Simulation summary

LaFe3(BO3)4 [R32], temperature: 600, mass of: La, mass: 45.0 / Boltzmann equation in r2SCAN+U, with La's mass set to 45 (remark: without scattering by spins) / Tr(κ_ph)/3 at T = 600 K from the phonon Boltzmann equation at the r2SCAN+U level, with one atomic species assigned a different mass: 2.65 W/(m K) / phonon thermal conductivity κ_ph in the best heat-conducting direction at 600 K with the mass of one atomic species altered (Boltzmann transport, r2SCAN with a Hubbard U correction): 2.70 W/(m K) / r2SCAN+U BTE phonon thermal conductivity κ_ph in the direction of poorest heat conduction at 600 K, with one element's atomic mass changed: 2.54 W/(m K) / lattice thermal conductivity anisotropy ratio κ_max/κ_min at 600 K (BTE, r2SCAN+U, one element's mass changed): 1.06 / isotopically pure κ_lat at 600 K (orientational average, phonon BTE, r²SCAN+U, mass substitution on one element): 2.67 W/(m K) / a-axis phonon thermal conductivity κ_ph at T = 600 K (Boltzmann transport, r2SCAN with Hubbard U, one element's mass artificially changed): 2.70 W/(m K)
MgAlCrO4 [Imma], temperature: 600, mass of: Cr, mass: 27.0 / Boltzmann equation in r2SCAN+U, with Cr's mass set to 27 (remark: without scattering by spins) / Tr(κ_ph)/3 at T = 600 K from the phonon Boltzmann equation at the r2SCAN+U level, with one atomic species assigned a different mass: 18.33 W/(m K) / phonon thermal conductivity κ_ph in the best heat-conducting direction at 600 K with the mass of one atomic species altered (Boltzmann transport, r2SCAN with a Hubbard U correction): 19.12 W/(m K) / r2SCAN+U BTE phonon thermal conductivity κ_ph in the direction of poorest heat conduction at 600 K, with one element's atomic mass changed: 17.15 W/(m K) / lattice thermal conductivity anisotropy ratio κ_max/κ_min at 600 K (BTE, r2SCAN+U, one element's mass changed): 1.11 / isotopically pure κ_lat at 600 K (orientational average, phonon BTE, r²SCAN+U, mass substitution on one element): 18.46 W/(m K) / a-axis phonon thermal conductivity κ_ph at T = 600 K (Boltzmann transport, r2SCAN with Hubbard U, one element's mass artificially changed): 17.15 W/(m K)